Ni3Sn2 [R-3m] by r²SCAN -> mean net atomic charge of Ni from Bader analysis -0.27 e, mean net atomic charge of Sn from Bader analysis 0.40 e